Simulation summary

cadmoselite (CdSe), (10-10) face, 7.4-Å-thick slab / DFT (r2SCAN) (remark: doubtful: it includes the strain energy of another functional's geometry) / E$_{surf}$: 0.3 J/m^2
HfZrO4 (P-421m), (001) surface, 19.3 Å film / DFT-PBEsol / E$_{surf}$: 1.8 J/m^2
Ru2PtCoAl2 (P4mm), (110) surface, 8.2 Å film / DFT (r2SCAN) (remark: doubtful: it includes the strain energy of another functional's geometry) / E$_{surf}$: 2.0 J/m^2
Mn$_2$V$_2$O$_7$(010) (C2/m), 8.5-Å-thick slab / PET-OMat-S (machine-learned potential) / E$_{surf}$: 0.6 J/m^2
InGaO$_3$(0001) (R-3), 19.1-Å-thick slab / DFT-PBEsol (remark: doubtful: it includes the strain energy of another functional's geometry) / E$_{surf}$: 1.2 J/m^2
NaTl-type LiZn (Fd-3m), (111) surface, 14.2 Å film / PET-MAD-S 1.6 (machine-learned potential) / E$_{surf}$: 0.7 J/m^2
TaW$_2$Mo$_3$(010) (Cmm2), 6.7-Å-thick slab / DFT-PBEsol / E$_{surf}$: 3.3 J/m^2
CaBe$_2$Ge$_2$(100) (P4/nmm), 4.0-Å-thick slab / PBEsol+D3 (remark: doubtful: it includes the strain energy of another functional's geometry) / E$_{surf}$: 1.3 J/m^2
ZrGeO4 (I41/a), (001) surface, 10.5 Å film / LAK (remark: doubtful: it includes the strain energy of another functional's geometry) / E$_{surf}$: 1.1 J/m^2
LiAg (P63/mmc), (10-10) surface, 12.7 Å film / PW91 / E$_{surf}$: 0.8 J/m^2
C14 ZrAl2 (P63/mmc), (10-10) surface, 9.1 Å film / PET-OMAD-S (machine-learned potential) / E$_{surf}$: 1.8 J/m^2
WTiO$_4$(100) (I-4m2), 3.9-Å-thick slab / DFT-PBE (remark: doubtful: it includes the strain energy of another functional's geometry) / E$_{surf}$: 0.7 J/m^2